[r2SCAN+rVV10] PdK₂As₂ in No. 63: density of states effective mass for electrons = 4.5 m0, conduction-band effective DOS at 300 K = 2.4e+20 per cm³, energy distance from the lowest conduction band to the next = 0.00 eV, effective hole mass = 0.88 m0, DOS effective mass m*_DOS (holes) = 4.3 m0, effective density of states for holes at T = 300 K = 2.3e+20 per cm³
[r2SCAN] AuNpO5 in C2/m: density of states effective mass for electrons = 8.4 m0, conduction-band effective DOS at 300 K = 6.1e+20 per cm³, energy distance from the lowest conduction band to the next = 0.02 eV, effective hole mass = 1.4 m0, DOS effective mass m*_DOS (holes) = 4.4 m0, effective density of states for holes at T = 300 K = 2.3e+20 per cm³
[r2SCAN] CuInAl4S8 in R3m: density of states effective mass for electrons = 0.48 m0, conduction-band effective DOS at 300 K = 8.4e+18 per cm³, energy distance from the lowest conduction band to the next = 0.33 eV, effective hole mass = 2.2 m0, DOS effective mass m*_DOS (holes) = 8.2 m0, effective density of states for holes at T = 300 K = 5.9e+20 per cm³
[r2SCAN] double perovskite InAgCs₂F₆: density of states effective mass for electrons = 0.45 m0, conduction-band effective DOS at 300 K = 7.6e+18 per cm³, energy distance from the lowest conduction band to the next = 3.52 eV, effective hole mass = 2.6 m0, DOS effective mass m*_DOS (holes) = 12 m0, effective density of states for holes at T = 300 K = 1e+21 per cm³